Calculated properties

DFT-r2SCAN run on Au₄In₂Pd (space group Cmmm, no. 65) finished: density = 13.80 g/cm³, energy above competing phases = 19 meV/atom, cohesive energy = 3.47 eV/atom, states at Fermi level = 0.36 per eV per atom
DFT-r2SCAN run on (0 0 1) GaPPt₅ surface (space group P4/mmm, no. 123) finished: surface energy = 1.4 J/m2
r2SCAN+rVV10 run on ScSbS3 (space group P21/m) finished: lattice thermal conductivity along a at 300 K by the Boltzmann equation in r2SCAN = 5.61 W/(m K), lattice thermal conductivity along b at 300 K by the Boltzmann equation in r2SCAN = 8.73 W/(m K), lattice thermal conductivity along c at 300 K by the Boltzmann equation in r2SCAN = 1.31 W/(m K), free path beyond which half of the heat is carried at 300 K by the Boltzmann equation in r2SCAN = 64.7 nm, mean lattice thermal conductivity with one isotope of each element at 300 K by the Boltzmann equation in r2SCAN = 5.23 W/(m K), share of the heat-carrying phonons' scattering that is by four-phonon collisions at 300 K by the Boltzmann equation in r2SCAN = 4.1 %
DFT-PBEsol run on Co₂₄Pt₅ (space group I-43m, no. 217) finished: energy of formation = 0.0 eV/atom